First-principles data

- amorphous 41.6Al₂O₃-40SiO₂-18.4Y₂O₃ (mol%): r2SCAN (remark: a learned potential made the glass) formation energy -3.237 eV/atom
- amorphous Al32Si32Ta22Y14 oxide: r2SCAN (remark: a learned potential made the glass) formation energy -3.096 eV/atom
- amorphous Si₀.₆₈Al₀.₃₂O₁.₀₇₉N₀.₅₀₈: r2SCAN (remark: a learned potential made the glass) formation energy -2.293 eV/atom
- amorphous 92SiO₂-8TiO₂ (mol%): r2SCAN (remark: a learned potential made the glass) formation energy -2.922 eV/atom
- amorphous Ge₂₀As₇Se₇₃: r2SCAN+D3 (remark: a learned potential made the glass) formation energy -0.108 eV/atom
- amorphous 48.4Al₂O₃-33.3SiO₂-10.3Y₂O₃-7.9TiO₂ (mol%): r2SCAN (remark: a learned potential made the glass) formation energy -3.172 eV/atom
- amorphous Ge₁₄Ga₁₂Se₇₄: r2SCAN+D3 (remark: a learned potential made the glass) formation energy -0.218 eV/atom
- amorphous 91.3SiO₂-8.7Ta₂O₅ (mol%): r2SCAN (remark: a learned potential made the glass) formation energy -2.900 eV/atom
- amorphous Si₀.₆₆Al₀.₂₂Y₀.₁₂O₁.₅₄₄N₀.₁₉₁: r2SCAN (remark: a learned potential made the glass) formation energy -2.804 eV/atom
- amorphous Ge₁₃Si₁₀Se₇₇: r2SCAN+D3 (remark: a learned potential made the glass) formation energy -0.173 eV/atom
- amorphous Si₁₈Se₈₂: r2SCAN+D3 (remark: a learned potential made the glass) formation energy -0.177 eV/atom
- amorphous As₃₁Sb₁₅Si₁₃Te₄₁: r2SCAN+D3 (remark: a learned potential made the glass) formation energy 0.051 eV/atom